- orthorhombic ordered ZrGe0.5Si0.5O4 (No. 35), neutral missing Zr atom (v_Zr) (site 2 of 2), 24 atoms per supercell: PBE0 (remark: doubtful: the moment doesn't fit the electron count, so bands are partly filled on this k-mesh) calculated maximum bandgap in the neighbourhood of the Fermi energy 1.867 eV, calculated electronic gap between occupied and empty levels 0.000 eV, total spin magnetic moment of the cell 1 μ_B, largest single-site spin moment (m_max) 0.686 μ_B
- tetragonal BrClTi (No. 129), (101)-oriented surface, 10.8 Å thick film: DFT-LDA electron affinity 4.04 eV
- orthorhombic ordered MoSe0.5Te1.5 (No. 25): GLLB-SC calculated bandgap energy 1.03 eV
- cubic CaS4Sn3 (No. 221): r2SCAN meta-GGA calculated bandgap energy 0.00 eV
- trigonal P2Pd3S8 (No. 164), 2D sheet, 2 monolayers: PBE+D3(BJ) cleaving energy 0.45 J m-2
- EuLu3Hg2Cd2 (P-4m2): MACE-MPA-0 (machine-learned potential) bulk modulus B 55 GPa
- cubic AuCo3 (No. 221), neutral Au on the Co site (Au_Co), 32-site supercell, μ_Co at the Co-rich limit: DFT (PBEsol) formation energy -0.21 eV
- rhombohedral AsBiBrNa (No. 160), 2D sheet, 2 monolayers: PBE+D3(BJ) mean NN distance 2.754 Å, geometric thickness (center to center of the outermost atoms) 12.50 Å, average spacing between neighboring layers 7.637 Å
- trigonal CGeSiSn (No. 156), B-for-C substitution (B_C), 25% B-doped: DFT (PBE) a 3.740 Å, c 6.338 Å, mean distance between the dopant and the closest atom 1.980 Å, relative change in volume per atom 1.039 %
- trigonal C6Si5Sn (No. 156), N-for-C substitution (N_C) (site 6 of 6), on 1 of 24 sublattice sites: r2SCAN meta-GGA (remark: doubtful) calculated maximum bandgap in the neighbourhood of the Fermi energy 0.576 eV
- MgCdZn2S4 (P3m1), neutral S vacancy (next to 1 Cd and 3 Zn), 32-atom cell, from the pure elements: DFT-LDA (remark: doubtful: it includes the strain energy of another functional's geometry) formation energy 3.83 eV
- BiSb3STe2Se3 (Cm): DFT-LDA (remark: doubtful: it includes the strain energy of another functional's geometry) excess enthalpy over a mechanical mixture of Cm BiSb3STe5 and Cm BiSb3SSe5 19.59 meV/atom